Computed values

We ran DFT (PBEsol) on a neutral missing cobalt atom (v_Co) in CoZnSiO₄ (Imma) (calculated in a cell of 28 atoms) (remark: doubtful: the moment doesn't fit the electron count, so bands are partly filled on this k-mesh) and found that its cell spin magnetic moment is 3.144 μ_B and its largest local spin magnetic moment μ_spin is 2.697 μ_B.
We ran DFT (PBE) on cadmium incorporated on the indium sublattice (Cd_In) in Sc₃In₂N₅ (C2/m) (12.5% Cd doping) (remark: doubtful) and found that its cell spin magnetic moment is 0.175 μ_B and its largest local spin magnetic moment μ_spin is 0.018 μ_B.
We ran DFT-LDA on a neutral O vacancy (site 3 of 3) in MnV2O6 (C2/m) (27-atom cell) and found that its cell spin magnetic moment is 15 μ_B and its largest local spin magnetic moment μ_spin is 4.402 μ_B.
When a neutral K vacancy in KScSTe (R3m) (28-atom cell) is calculated with DFT (PBE) (remark: doubtful), the cell spin magnetic moment is 0.229 μ_B and the largest local spin magnetic moment μ_spin is 0.016 μ_B.
When tin incorporated on the gallium sublattice (Sn_Ga) (site 1 of 2) in InGa₂Al₂As₅ (R3m) (25% Sn doping) is calculated with DFT (r2SCAN) (remark: doubtful), the cell spin magnetic moment is 0.440 μ_B and the largest local spin magnetic moment μ_spin is 0.069 μ_B.
When mercury incorporated on the gallium sublattice (Hg_Ga) (site 5 of 5) in In₂Ga₅AlSe₈ (P3m1) (sublattice concentration 1/20) is calculated with DFT-LDA (remark: doubtful), the cell spin magnetic moment is 0.000 μ_B and the largest local spin magnetic moment μ_spin is 0.000 μ_B.
When bismuth incorporated on the tellurium sublattice (Bi_Te) in InGa₃TeSe₃ (P3m1) (sublattice concentration 1/4) is calculated with PBE+D3(BJ) (remark: doubtful), the cell spin magnetic moment is 0.444 μ_B and the largest local spin magnetic moment μ_spin is 0.107 μ_B.
When a neutral missing silver atom (v_Ag) in delafossite AgAlO₂ (R3̄m) (calculated in a cell of 28 atoms) is calculated with DFT (PBEsol), the cell spin magnetic moment is 1 μ_B and the largest local spin magnetic moment μ_spin is 0.091 μ_B.
When zinc incorporated on the aluminum sublattice (Zn_Al) (6-fold site) in Al₂O₃ (R3m) (sublattice concentration 1/14) is calculated with DFT-LDA (remark: doubtful: the moment doesn't fit the electron count, so bands are partly filled on this k-mesh), the cell spin magnetic moment is 0.898 μ_B and the largest local spin magnetic moment μ_spin is 0.089 μ_B.
We ran DFT (r2SCAN) on manganese incorporated on the zinc sublattice (Mn_Zn) in MgZn₂O₃ (Imm2) (25% Mn doping) and found that its cell spin magnetic moment is 5 μ_B and its largest local spin magnetic moment μ_spin is 4.410 μ_B.
When carbon incorporated on the nitrogen sublattice (C_N) (site 4 of 6) in In₃GaAl₂N₆ (P3m1) (sublattice concentration 1/18) is calculated with DFT (PBEsol) (remark: doubtful), the cell spin magnetic moment is 0.120 μ_B and the largest local spin magnetic moment μ_spin is 0.035 μ_B.
We ran DFT (r2SCAN) on a neutral missing gallium atom (v_Ga) (6-fold site) in Mg₂Ga₃AlO₈ (Imm2) (calculated in a cell of 28 atoms) and found that its cell spin magnetic moment is 3 μ_B and its largest local spin magnetic moment μ_spin is 0.341 μ_B.
When neutral antisite aluminum on the phosphorus sublattice (Al_P) in zinc-blende AlP (F4̄3m) (calculated in a cell of 32 atoms) is calculated with HSE03 (remark: doubtful), the cell spin magnetic moment is 2 μ_B.
We ran DFT (PBEsol) on gallium incorporated on the silicon sublattice (Ga_Si) in ZrSiO₄ (C2) (16.7% Ga doping) and found that its cell spin magnetic moment is 1 μ_B and its largest local spin magnetic moment μ_spin is 0.367 μ_B.
When a neutral missing zinc atom (v_Zn) (site 3 of 4) in CdZn₄O₅ (Cm) (calculated in a cell of 30 atoms) is calculated with DFT (PBE) (remark: doubtful: the moment doesn't fit the electron count, so bands are partly filled on this k-mesh), the cell spin magnetic moment is 1.763 μ_B and the largest local spin magnetic moment μ_spin is 0.332 μ_B.
We ran DFT (PBE) on a neutral missing cadmium atom (v_Cd) in CdScInO₄ (R3m) (calculated in a cell of 28 atoms) and found that its cell spin magnetic moment is 2 μ_B and its largest local spin magnetic moment μ_spin is 0.441 μ_B.